anatase TiO2(001) hydroxylated to 4.7 terminal OH groups/nm², Si atom (bonded to 3 H and N, and to O of the surface) of intact adsorbed trisilylamine, surface concentration Γ = 0.78 nm⁻² by r²SCAN on r²SCAN+rVV10 geometries (remark: the real surface's full reconstruction is left out) => net Bader charge of the silicon atom in the ground state 2.84 e, q_Bader(Si) with the core hole (hole charge included) 2.29 e, core-hole-induced increase in the adsorbate's Bader electron count (overestimates CT) 0.33
hydroxylated monoclinic HfO2(-111), with 2.3 terminal OH and 2.3 bridging OH per nm², Si atom (bonded to 3 I, and to O of the surface) of intact adsorbed SiI4, coverage 0.76 per nm² by r²SCAN on r²SCAN+rVV10 geometries (remark: partly dissociated, with a bond stretched by over 18%; at best metastable, as a reacted form is lower) => net Bader charge of the silicon atom in the ground state 2.10 e, q_Bader(Si) with the core hole (hole charge included) 1.04 e, core-hole-induced increase in the adsorbate's Bader electron count (overestimates CT) 0.29
4H-SiC(0001), with one H on each top Si atom, surface Si atom (bonded to 3 C, and to F of the adsorbate; level with the adsorbate-free surface's top heavy atom; one of 2 alike) beside reacted ClF3 (split into ClF (with no bond to the surface) and 2 × F (on Si)), coverage 1.02 per nm² by r²SCAN on r²SCAN+rVV10 geometries (remark: other products may be lower) => net Bader charge of the silicon atom in the ground state 2.91 e, q_Bader(Si) with the core hole (hole charge included) 2.14 e
adsorbate-free β-Si3N4(0001), Si atom (in C5H16NSi2; bonded to N and 2 C, and to N of the surface) of reacted SiMe3(NHSiMe3) (split into C5H16NSi2 (on N and Si) and CH3 (on Si)), surface concentration Γ = 0.67 nm⁻² by r²SCAN on r²SCAN+rVV10 geometries (remark: the surface is metastable, as it has a lower form; other products may be lower) => net Bader charge of the silicon atom in the ground state 2.90 e, q_Bader(Si) with the core hole (hole charge included) 2.33 e, core-hole-induced increase in the adsorbate's Bader electron count (overestimates CT) 0.37
unpassivated Si(111) surface in the 2×2 adatom–rest-atom structure, surface Si atom (bonded to 3 Si, and to Cl of the adsorbate; 1.2 Å below the adsorbate-free surface's top heavy atom) beside reacted MoO2Cl2 (split into ClMoO2 (on Si) and Cl (on Si)), surface concentration Γ = 0.65 nm⁻² by r²SCAN on r²SCAN+rVV10 geometries (remark: the real surface's full reconstruction is left out; other products may be lower; less sure, as electrons probably drifted into a level that the hole pulls down) => q_Bader(Si) with the core hole (hole charge included) -0.63 e
bare Cu(111), Si atom (bonded to 3 O and C) of intact adsorbed (3-aminopropyl)triethoxysilane, coverage 0.67 per nm² by r²SCAN on r²SCAN+rVV10 geometries => net Bader charge of the silicon atom in the ground state 3.10 e